First-principles data

According to DFT (r2SCAN), a neutral vacant In site in BaPt4In intermetallic [F-43m] (simulation box of 24 atoms) has a mean outward shift of the defect site's first shell of neighbours of 0.018 Å and a largest shift of a host atom of 0.269 Å.
At the PBEsol+DMFT level, a sheet of V2S [P4/nmm] (1 layer) shows a largest lasting moment of a d shell in the paramagnet of 0.243 μB, a largest instantaneous moment of a d shell of 1.870 μB and a mass enhancement of the quasiparticles of 1.290.
At the DFT (PBEsol) level, Sr substituting for Ca (14-fold site) in Ca5MgGa2 [Fmmm] (1 in 20) shows a substitution energy of 0.2 eV.
At the vdW-DF2 level, Cd incorporated on the In sublattice (next to 4 Ag, 2 Au and 3 In) in Au3Ag4In5 intermetallic [Cm] (site fraction 1/15) (remark: doubtful: it includes the strain energy of another functional's geometry) shows a substitution energy of -0.2 eV.